First-principles data

According to PBE+D3(BJ), a rock-salt MgS(110) slab (space group Fm3̄m) (t_film = 5.5 Å) (remark: doubtful: it includes the strain energy of another functional's geometry) has a γ_surf of 1.47 J/m².